## orthorhombic NbO2F (Amm2)
SevenNet-0 (machine-learned potential) results
formation energy per atom: -2.66 eV atom⁻¹

## hexagonal NbP (P63/mmc)
PET-OMat-S (machine-learned potential) results
formation energy per atom: -0.55 eV atom⁻¹

## rhombohedral ZnCdGe2O6 (R3)
WC results
formation energy per atom: -1.66 eV atom⁻¹

## hexagonal AgAu2Sb (P-6m2)
PBE+D3(BJ) results
formation energy per atom: 0.11 eV atom⁻¹

## tetragonal SnHfSi2O8 (I-4m2)
SCAN results
remark: doubtful: it includes the strain energy of another functional's geometry
formation energy per atom: -2.95 eV atom⁻¹

## Pb4SnS3Te2 (I4mm)
LDA results
formation energy per atom: -0.43 eV atom⁻¹

## Mn3TeO6 (R3)
PBEsol results
formation energy per atom: -1.31 eV atom⁻¹

## rhombohedral AlScGa2N4 (R3m)
PBE results
remark: doubtful: it includes the strain energy of another functional's geometry
formation energy per atom: -0.77 eV atom⁻¹